DFT results

r2SCAN meta-GGA gives VAg2KO4 (space group I-42m, no. 121) a mh* (harmonic average over directions) of 1.074 m₀. r2SCAN+SOC gives Pt4Mo5 (space group I4/mmm, no. 139) a DOS within ~0.4 eV of EF of 0.793 states/eV per atom. HISS predicts that TiLu2MgO6(11-20) (space group R-3, no. 148) (5.4 Å film) (remark: doubtful: it includes the strain energy of another functional's geometry) has a surface formation energy of 1.2 J/m^2. r2SCAN-L gives Pb replacing Nb in A15 IrNb3 (1 in 24) (remark: doubtful: it includes the strain energy of another functional's geometry) an energy of substitution of 1.8 eV. MACE-MPA-0 (machine-learned potential) predicts that neutral antisite Ni on the Pd sublattice in GaNiPdSc (space group F-43m, no. 216) (32-atom cell, from the pure elements) has a formation energy E_f of 0.5 eV. OFR2 predicts that Sc replacing Nb in L12 Ru3Nb (1 in 8) (remark: doubtful: it includes the strain energy of another functional's geometry) has an energy of substitution of 0.5 eV. PET-OMat-S (machine-learned potential) gives Ti3Ni2Zn (space group P4/mmm) a volume of 14 A^3/atom. PBEsol+DMFT predicts that Si replacing N (next to 2 C) in FeC6N6H8O2 (space group C2/m, no. 12) (1 in 12) has a largest lasting magnetic moment of any d shell in the paramagnetic regime of 3.800 Bohr magnetons and a largest instantaneous d-shell moment m_inst of 3.835 Bohr magnetons. DFT-LDA gives a neutral Cs vacancy in Cu2K3CsP2 (space group Pm, no. 6) (32-atom cell, from the pure elements) (remark: doubtful: it includes the strain energy of another functional's geometry) a formation energy E_f of 1.1 eV. optB88-vdW gives Mn replacing Fe in FeCaSbO5 (space group C2/c, no. 15) (1 in 4) (remark: doubtful: it includes the strain energy of another functional's geometry) an energy of substitution of -0.6 eV. DFT (PBEsol) predicts that neutral antisite Sc on the Co sublattice in PdCo2Sc3 (space group P4/mmm, no. 123) (24-atom cell, from the pure elements) has a formation energy E_f of 2.1 eV. r2SCAN meta-GGA gives Zn substituting for S (site 2 of 3) in V5S8 (space group C2/m) (1 in 16) (remark: doubtful: the cells may be in different spin or electronic states, so their differences needn't come from the stated change) an energy of substitution of 1.4 eV. r2SCAN+SOC gives a neutral As vacancy (site 2 of 4) in AlGa2In3As6 (space group Pmm2, no. 25) (24-atom cell, from the pure elements) (remark: doubtful: it includes the strain energy of another functional's geometry) a formation energy E_f of 3.0 eV. r2SCAN+SOC gives the neutral Si self-interstitial in TaSi2C3 (space group Cm, no. 8) (36-atom cell, from the pure elements) (remark: doubtful: it includes the strain energy of another functional's geometry) a formation energy E_f of 2.6 eV. HSE06 hybrid DFT predicts that NiCu2SiO5 (space group C2/m, no. 12) has a computed energy gap of 3.0 eV. DFT-LDA gives Pd replacing Hf in scheelite-type HfGeO4 (1 in 8) (remark: doubtful: it includes the strain energy of another functional's geometry) an energy of substitution of 12.2 eV.